Computed values

| Crystal | Space group | Case | Theory | Remark | Top optical phonon [cm-1] |
|---|---|---|---|---|---|
| Y2CdSe4 | P3m1 | at 1.5 GPa | GGA-PBEsol | without LO-TO splitting | 323 |
| BaSrTi2O6 | Fm-3m | +3% uniaxial strain along [111], other dimensions held | CHGNet 0.3.0 (machine-learned potential) | without LO-TO splitting | 749 |